When Ni7PdCu4Sn4 (Pmmm) is calculated with optB86b-vdW (remark: doubtful: it includes the strain energy of another functional's geometry), the energy relative to the composition-weighted average of Pd2CuSn and Ni2CuSn in their Pmmm forms is 11.40 meV/atom.

When NiPd3Cu2Sn2 (Pmmm) is calculated with DFT (LDA) (remark: doubtful: it includes the strain energy of another functional's geometry), the energy relative to the composition-weighted average of Pd2CuSn and Ni2CuSn in their Pmmm forms is 10.47 meV/atom.

When Ni5Pd3Cu4Sn4 (Pmmm) is calculated with optB86b-vdW (remark: doubtful: it includes the strain energy of another functional's geometry), the energy relative to the composition-weighted average of Pd2CuSn and Ni2CuSn in their Pmmm forms is 21.65 meV/atom.